DFT results

When Zn substituting for Au in BaAuCu (P-6m2, no. 187) (sublattice concentration 1/8) is calculated with DFT-PBEsol, the substitution energy is 0.9 eV.

We ran MACE-MPA-0 (machine-learned potential) on Ga substituting for Al in TaIr3Al2 (P4/mmm, no. 123) (sublattice concentration 1/8) and found that its substitution energy is 1.0 eV.

We ran DFT (LDA) on As substituting for P in AgCuPS4 (I-4, no. 82) (sublattice concentration 1/5) (remark: doubtful: it includes the strain energy of another functional's geometry) and found that its substitution energy is 1.4 eV.

We ran DFT-r2SCAN on vanadium substituting for Cr in CrHfCN (Cm, no. 8) (sublattice concentration 1/8) and found that its substitution energy is -0.6 eV.

When Hg substituting for Ga in TiCoPdGa (F-43m) (1 in 8) is calculated with PET-OMat-S (machine-learned potential), the substitution energy is 1.4 eV.

We ran PET-OMAD-S (machine-learned potential) on Mg substituting for Sc (next to 9 Ag and 1 Au) in Sc2AuAg3 (P4mm) (1 in 8) and found that its substitution energy is 0.6 eV.

When Cu substituting for Pt in Pt3In2 (P63/mmc, no. 194) (sublattice concentration 1/24) is calculated with optB88-vdW (remark: doubtful: it includes the strain energy of another functional's geometry), the substitution energy is 0.6 eV.

When P substituting for N (site 2 of 4) in Hf2Ti3CN4 (I4mm, no. 107) (sublattice concentration 1/20) is calculated with DFT-HSE06 (remark: doubtful: it includes the strain energy of another functional's geometry), the substitution energy is 4.3 eV.

We ran DFT-HSE06 on Nb substituting for Hf in ScHfZr6 (Amm2, no. 38) (sublattice concentration 1/4) and found that its substitution energy is 0.6 eV.

We ran rev-vdW-DF2 on Fe substituting for Ni in ScRhNiZn (F-43m, no. 216) (sublattice concentration 1/8) (remark: doubtful: it includes the strain energy of another functional's geometry) and found that its substitution energy is 0.8 eV.

We ran TM on Se substituting for Te (site 1 of 3) in a sheet of Ta2Te3 (sublattice concentration 1/18) and found that its substitution energy is -0.6 eV.

We ran DFT-PBEsol on Pd substituting for Pt (next to 3 Ge, 5 Pt and 2 Si) in Pt6Ge3Si (C2/m) (1 in 18) and found that its substitution energy is -0.2 eV.